When the NH3-assisted oxidation by H2O2 in water of the Ge-Si bond in a Ge(OH)3-SiH3 cluster representing SiGe (3 further explicit waters, etchant at 1 mol/L, its parts already together, multistep oxidation) is calculated with PBE0-D3(BJ)/SMD//B3LYP-D4 (remark: this method missed its lab check; the change with temperature is unreliable; ωB97M-V's barriers for Ge and SiGe are far above those from measured etch rates), the log₁₀(k_TST/s⁻¹) per bond (80 °C, [preassociated etchant] = 1 M) is 4.9.
We ran HSE06 on Be on Al's site next to Y on Al's site in wurtzite AlN in P63mc (charge 0, spin 1/2, about C1 symmetry, nucleus: Al with 4 N at 1.88 to 1.90 Å, 4.37 Å from the atom with the most spin) and found that its aluminum-27 nuclear quadrupole coupling eQV_zz/h is -1.48 MHz, its η_Q is 0.61, its site spin magnetisation (Voronoi-cell integration) is 0.014 electrons, its N_s↑ − N_s↓ in the atom's PAW sphere is 0.002 electrons, its local p-channel spin population (PAW-sphere projection) is 0.008 electrons and its d contribution to the site's PAW-sphere spin magnetisation is 0.003 electrons.
When a Si dangling bond backed by two Si and one Ge near the interface of the HfO2/SiO2 stack on Si0.5Ge0.5(001) strained to Si (0.5 Å into the Si0.5Ge0.5 from interface 1, the upper (001) face of Si0.5Ge0.5 against SiO2, total charge +1, reaction: Si-H → bare Si + H in a nearby bond) is calculated with HISS (remark: one path at one site in one model; a carrier stays in the bands, so the reacting atoms have another charge; the same calculation in HSE06 missed its lab check), the energy barrier from the initial state to the transition state is 2.79 eV.
When the reaction H* + H* → H2(g) (recombinative desorption) at neighbouring atoms of two dimers in one row (Ge-H and Ge-H) on H-covered Ge(001)-2×1, strained by −1.5% in its plane (2.48 nm² cell) is calculated with HSE06-D3(BJ)//r2SCAN+rVV10 (remark: not checked against measurements), the ΔE to the non-interacting products (reaction energy) is 1.67 eV, the reaction energy, final state = products on the surface before desorption is 1.66 eV and the E_des of the gaseous product is 0.02 eV.
We ran HISS on a manganese substitutional on gallium next to a missing nitrogen atom in wurtzite GaN (net spin 4 μB at charge +1 and 5 μB at charge 0, in a metastable form at charge +1) (remark: such values missed their lab check) and found that its Franck–Condon relaxation energy in charge state +1 after a vertical transition from charge state 0 is 0.49 eV, its Huang-Rhys parameter for charge state +1, from the relaxed geometry of charge state 0 is 12, its effective harmonic phonon energy of the q = +1 potential energy curve in the +1/0 configuration coordinate diagram is 33 meV, its Franck–Condon relaxation energy in charge state 0 after a vertical transition from charge state +1 is 0.85 eV, its Huang-Rhys parameter for charge state 0, from the relaxed geometry of charge state +1 is 22 and its effective harmonic phonon energy of the q = 0 potential energy curve in the +1/0 configuration coordinate diagram is 35 meV.
We ran r2SCAN-D4/SMD//B3LYP-D4 on Si–O bond cleavage in Si(OH)2F-OSiH3 (a cluster model of SiO2) by HF2⁻ in aqueous solution (1 further explicit water, etchant at 1 mol/L, associative path) (remark: this method missed its lab check; the change with temperature is unreliable; with so few waters the barrier may be far off) and found that its log10(k_Eyring/s⁻¹) per bond at 80 °C with 1 mol/L etchant is 7.6.
We ran harmonic transition-state theory on RPBE//rev-vdW-DF2 on the reaction Al(N(CH3)2)2(dmap)* → Al(N(CH3)2)2* + dmap* on Al-terminated Ni2Al3(10-11) (dmap: 1-dimethylamino-2-propoxide) (remark: the barrier may be too low, as DFT didn't follow the whole path) and found that its log10(k_1/s⁻¹), forward step, T = 200 °C is 8.7, its log10(k_1/s⁻¹), forward step, T = 300 °C is 9.5, its log10(k_1/s⁻¹), forward step, T = 400 °C is 10.1, its lg(k_rev/s⁻¹) at 300 °C, site-normalised, unit coverages is 8.0 and its log10 of the reactive sticking coefficient at 300 °C is -2.2.
When S-site-doped 2H-MoS2 (P63/mmc) with an atomic ratio As/(S + As) of 1.56% (5.8×10²⁰ cm⁻³) (bulk layered crystal, periodic array of neutral dopants, at the undoped r2SCAN+rVV10 lattice, no spin-orbit coupling) is calculated with HSE06 on r2SCAN+rVV10 geometries (remark: this method missed its lab check), the optical effective mass of the undoped host at the same hole concentration in the rigid-band approximation is 0.790 mₑ and the unscreened plasmon energy of the undoped host at matched hole density in the rigid-band approximation (RBA) is 1.00 eV.
When a C atom (in a molecule with no bond to the surface; bonded to 2 H, N and C; one of 4 alike) of intact adsorbed Zr(NEtMe)4 on (101)-oriented α-cristobalite SiO2 with a single-silanol surface concentration of 4.9 × 10¹⁴ cm⁻² (coverage 0.61 per nm²) is calculated with r2SCAN ΔSCF on r2SCAN+rVV10 geometries (remark: its lab check passed, but had no case like this; at best metastable, as a reacted form is lower), the C 1s binding energy (referenced to the vacuum level of the adsorbate-free surface, calibrated to one measured line) is 290.95 eV.
We ran HSE06-D3(BJ) on the band of the rock of NH2 bonded to Si (mixed with the bend of CH bonded to two C and Ru; 2 modes per cell) at the reacting site after the step N-H* + RuCp2 → N-Ru(C5H5)* + CpH on (0001) surface of β-Si3N4 bearing 6.0 NH2 and 6.0 NH per square nanometer (1.5 nm² cell) (remark: not checked against measurements; the product may have lower forms) and found that its I_IR per cell (E ⊥ surface) is 35 km/mol.
When the reaction AlCpI* → AlI* + (Cp)* on Al-terminated NiAl(100) is calculated with harmonic transition-state theory on rev-vdW-DF2 (remark: this method missed its lab check on barriers; an adsorbate's ring lies on the surface, and has nearly left its metal; the barrier may be far too high, as the path may not begin at the reactant's lowest pose; further bonds break past the saddle), the log10(k_1/s⁻¹), forward step, T = 200 °C is 6.9, the log10(k_1/s⁻¹), forward step, T = 300 °C is 8.0 and the log10(k_1/s⁻¹), forward step, T = 400 °C is 8.8.
We ran optB88-vdW//rev-vdW-DF2 on RhCp(CO)2 adsorbed on Rh(211) precovered with 7.3 CO per nm² (1.78 nm² cell) (remark: the same calculation in rev-vdW-DF2 missed its lab check on clean surfaces) and found that its E_ads (negative if bound) is -3.41 eV.
We ran r2SCAN ΔSCF on the metal atom (of those within 4 Å) whose 1s level changes most at interstitial H (charge +1) in amorphous In-Ga-Zn-O (In:Ga:Zn = 1:3:2) (remark: not checked against measurements; a learned potential made the glass; some sites include a lasting rearrangement of the glass) and found that its 1-standard-deviation spread of the Ga 2p XPS chemical shift over the 15 sites at which that atom is gallium is 0.23 eV, its 1-standard-deviation spread of the In 3d XPS chemical shift over the 5 sites at which that atom is indium is 0.22 eV and its 1-standard-deviation spread of the Zn 2p XPS chemical shift over the 15 sites at which that atom is zinc is 0.28 eV.
When an O vacancy near the interface of HfO2/SiO2 on Si(001) (model 2) (2.4 Å into the amorphous SiO2 from interface 3, the second interface of SiO2 with HfO2, at a site bonded to 2 Si, Fermi level at the VBM of Si, against O2 molecules) is calculated with HISS (remark: one site in one model; not checked against measurements), the E_f (q = +2) is 6.91 eV and the E_f (q = 0) is 6.21 eV.
When C on O's site next to F on O's site in bixbyite In2O3 in Ia-3 (charge 0, spin 1/2, about C1 symmetry, nucleus: In with 4 O at 2.11 to 2.23 Å and 1 C at 2.17 Å, 2.17 Å from the atom with the most spin) is calculated with HSE06 (remark: this charge is never the stable one; the isotropic part lacks core polarization), the A(¹¹⁵In) principal value (smallest in magnitude) is 42.5 MHz, the ¹¹⁵In A-tensor principal component (middle in magnitude) is 44.6 MHz and the principal ¹¹⁵In hyperfine coupling constant of largest magnitude is 100 MHz.
We ran HSE06 on a missing carbon atom in 3C-SiC in F-43m, No. 216 (net spin 1 μB at charge +1 and 0 μB at charge 0) (remark: such values missed their lab check) and found that its emission FWHM at 0 K for hole capture in charge state 0 is 0.43 eV.
When an O atom (bonded to 2 Ga and 2 Zn; 3.29 Å from the defect) at an O vacancy holding two H (charge +2; as one H on metal and a hydroxyl; the missing O was bonded to 2 Ga and 2 Zn; nearest metals Ga at 1.7 Å, Ga at 2.3 Å, Zn at 2.4 Å, Zn at 2.5 Å and Ga at 3.5 Å) in amorphous GaZnO_x (Ga/Zn = 2/1) is calculated with r2SCAN (remark: such values missed their lab check; a learned potential made the glass), the ¹⁷O quadrupolar coupling constant C_Q is -2.39 MHz and the asymmetry parameter η of the electric field gradient tensor is 0.56.
We ran DD-PBE0 on HSE06 geometries on As on Ga's site next to Ga on As's site in zinc-blende GaAs in F-43m (charge -1, spin 1/2, about C3v symmetry, nucleus: As with 3 Ga at 2.46 Å and 1 As at 2.52 Å, with the most spin, mean of 3 alike) (remark: this charge is never the stable one) and found that its C_Q(⁷⁵As) is 88.3 MHz and its site spin magnetisation (Voronoi-cell integration) is 0.133 electrons.
We ran r2SCAN+rVV10 on a short-circuited Mo(110)/Hf0.5Zr0.5O2(001)/Mo(110) capacitor with a polar Pca2_1 film (8 cation planes thick, ordered alloy, bcc Mo strained to fit the film, abrupt single-domain model, polarization counted from cubic fluorite, with Sr in place of all the outermost cations and 1 O removed for each outermost cation at its top interface, polarized toward the top interface, planes counted from the interface that the polarization points away from) (remark: not checked against measurements; the film became distorted at an interface) and found that its out-of-plane component of the cation–anion relative polar displacement for cation layer 2 is 0.32 Å, its out-of-plane component of the cation–anion relative polar displacement for cation layer 3 is 0.33 Å, its out-of-plane component of the cation–anion relative polar displacement for cation layer 4 is 0.34 Å, its out-of-plane component of the cation–anion relative polar displacement for cation layer 5 is 0.35 Å, its out-of-plane component of the cation–anion relative polar displacement for cation layer 6 is 0.37 Å and its out-of-plane component of the cation–anion relative polar displacement for cation layer 7 is 0.19 Å.
When an H atom (neighbours Ga at 1.58 Å (which has 3 O); nearest O at 2.52 and 2.66 Å) at an O vacancy with one H 3.4 Å away (charge -1; as H on metal; the missing O was bonded to 1 In, 1 Ga and 2 Zn; the metals nearest to the vacant site are In at 1.4 Å, In at 2.1 Å, In at 2.1 Å, Zn at 3.0 Å and Ga at 3.4 Å) in amorphous In-Ga-Zn-O (In:Ga:Zn = 4:2:3) is calculated with LAK on r2SCAN geometries (remark: such values missed their lab check, which had only other elements; a learned potential made the glass; metals trap two of the electrons, and in HSE06 such forms are almost never as stable as charge +1), the ²H NMR quadrupolar coupling parameter C_Q is 0.069 MHz and the asymmetry parameter η of the electric field gradient tensor is 0.05.
When a freestanding 0.44 nm thick membrane with (10-10) surface orientation, made of Ta2N in P-3m1, No. 164 (5 atomic layers, both faces Ta-terminated and cut 0.89 Å above the next Ta layer, 300 K, current along [1-210]) is calculated with r2SCAN (remark: not checked against measurements), the G_ball/W is 6.61 G₀/nm, the ballistic conductance per unit cross-sectional area is 1.15 ×10¹⁵ S/m², the ratio of ballistic conductance per cross-sectional area to that of the bulk is 1.64 and the conductivity relative to bulk at the same constant relaxation time is 1.16.
When MoF6 adsorbed at aminated monoclinic HfO2(001) (bridging NH2: 3.8 nm⁻², bridging OH: 3.8 nm⁻²) (coverage 0.95 per nm², reacted: split into MoF5 (on O) and F (on Hf), 1 Mo-F bond opened) is calculated with rev-vdW-DF2//r2SCAN+rVV10 (remark: not checked against measurements; the surface is metastable, as it has a lower form; other products may be lower), the energy change on reactive adsorption of the gas-phase molecule (negative if exothermic) is -2.33 eV.
When InGaZnO4 (space group R3m) with 6.25% Pb substitution on the Zn sublattice (7.7×10²⁰ cm⁻³) (crystal with Ga and Zn in separate layers, periodic array of neutral dopants, at the undoped r2SCAN lattice, site symmetry m, no spin-orbit coupling) is calculated with LAK on r2SCAN geometries (remark: not checked against measurements), the E_V(doped) − E_V(undoped) with the host cores aligned is -0.040 eV, the valence-band-edge spectral weight after doping is 93 % and the Pb character at the top of the valence band is 0.2 %.
When a fluorine substitutional on oxygen next to a fluorine substitutional on oxygen in rutile (TiO2) (charge +1, spin 1/2, about C1 symmetry, nucleus: O with 3 Ti at 1.86 to 2.02 Å, 2.02 Å from the atom with the most spin) is calculated with DD-PBE0 on HSE06 geometries (remark: this charge is never the stable one), the isotropic hyperfine interaction with the oxygen-17 nucleus is 5.46 MHz, the anisotropic ¹⁷O hyperfine coupling constant b (A∥ = a + 2b) is -2.42 MHz and the site spin magnetisation (Voronoi-cell integration) is 0.012 electrons.
We ran r2SCAN ΔSCF on an In atom (with a share of the trapped electrons; neighbours O at 2.08, 2.08, 2.32 and 2.36 Å; nearest metal In at 2.91 Å; 3.43 Å from the defect) at interstitial H (charge -1; as a hydroxyl; nearest metals Zn at 2.5 Å, Zn at 2.6 Å, Zn at 2.7 Å, Zn at 2.8 Å and Zn at 2.9 Å) in amorphous InZnO_x (In/Zn = 1/2) (remark: not checked against measurements; a learned potential made the glass; it may ionize in a larger cell; metals trap two of the electrons, and in HSE06 such forms are almost never as stable as charge +1; includes a lasting rearrangement of the glass; without the cell's charged background, about 0.2 eV higher per unit of positive charge) and found that its In 3d binding energy relative to the average for indium in the defect-free film is -0.39 eV.
When a silver substitutional on silicon in zircon (ZrSiO4) is calculated with HSE06, the spectral width of the emission at T = 300 K (e⁻ capture, initial q = -1) is 0.67 eV.
We ran ωB97X-D3(BJ) on gas-phase Co(acac)2 + O -> Co(CH3C(O)CHC(CH2)O)(acac) + OH (acac: acetylacetonate) and found that its ΔS≠ at 298 K and 1 bar, quartet spin surface, from separated reactants is -155.8 J/(mol K) and its zero-point contribution to the activation enthalpy from separated reactants, quartet path is -7.0 kJ mol⁻¹.
We ran RPBE + transition-state theory with a kT/h prefactor on a Si dangling bond (backed by two O and one Si) near the interface of SiO2 on Si(111) (1.4 Å into the amorphous SiO2 from interface 1, total charge 0, reaction: Si-H → H in one of that atom's back bonds) (remark: one path at one site in one model; the same calculation in HSE06 missed its lab check) and found that its order of magnitude, log10(k/s⁻¹), of the forward rate with zero-point vibrational energy correction at 125 °C is -17.6, its order of magnitude, log10(k/s⁻¹), of the forward rate with zero-point vibrational energy correction at 400 °C is -4.9, its log10(k_reverse [s⁻¹]) at 125 °C, incl. ZPE is 5.6 and its log10(k_reverse [s⁻¹]) at 400 °C, incl. ZPE is 8.8.
We ran binary-encounter-Bethe (BEB) theory on Hartree-Fock orbitals with an ωB97M-V threshold on gaseous Rh(acac)(chd) (name: (acetylacetonato)(1,3-cyclohexadiene)rhodium) (remark: not checked against measurements) and found that its electron-impact TICS at 8 eV is 0.127 Å².
When a ruthenium interstitial defect in rhombohedral BaTiO3 in R3m, No. 160 (in the growth that favours it most, with chemical potentials relative to the elements of 0 eV for Ru) is calculated with r2SCAN with HSE06 band edges (remark: a lower state may be missing; not checked against measurements), the formation energy at the VBM for charge state +4 is -2.83 eV, the formation energy at the VBM for charge state +3 is -1.56 eV, the formation energy at the VBM for charge state +2 is 0.63 eV, the formation energy at the VBM for charge state +1 is 2.84 eV, the formation energy at the VBM for charge state 0 is 5.95 eV and the defect formation energy E^f for a mid-gap Fermi level is 4.37 eV.
When a Zn atom (with a share of the trapped electrons; neighbours O at 2.01, 2.09, 2.30 and 2.31 Å; nearest metal Ga at 2.40 Å; 1.72 Å from the defect) at an O vacancy holding one H (charge -1; as H on metal; the missing O was bonded to 1 In, 1 Ga and 1 Zn; nearest metals Ga at 1.7 Å, Zn at 1.7 Å, In at 2.4 Å, Ga at 2.6 Å and In at 2.9 Å) in glassy InGaZnO4 is calculated with LAK on r2SCAN geometries (remark: such values missed their lab check; a learned potential made the glass; it may ionize in a larger cell; metals trap two of the electrons, and in HSE06 such forms are almost never as stable as charge +1), the ⁶⁷Zn quadrupolar coupling constant C_Q is 17.6 MHz and the asymmetry parameter η of the electric field gradient tensor is 0.40.
When a Ga DB (N_3 back-bonds) with added Br, SiO2 on polar GaN, near-interface (0.7 Å into the GaN from interface 1, the Ga face, (0001), of GaN against SiO2) is calculated with TASK (remark: one site in one model; one charge is only metastable; a lower structure may be missing; the passivant doesn't stay bonded at the defect; the defect moves or rebonds away from this site; its depth differs with its charge; the same calculation in HSE06 missed its lab check), the E(-1/-2) − E_V, with E_V of GaN is 3.97 eV.